Calculated properties

Calculations on Pd on Si's site in 4H-SiC in P63mc (4H polytype, charge +1, spin 1/2, on the hexagonal site of Si, about C3v symmetry, nucleus: Pd with 4 C at 2.02 to 2.09 Å, part of the defect, 2.09 Å from the atom with the most spin) with DD-PBE0 on HSE06 geometries (remark: transition-metal guests' couplings missed their lab check; the orbital term is left out, and may be large) yield an anisotropic hyperfine parameter b for ¹⁰⁵Pd (A∥ = a + 2b) of -32.1 MHz.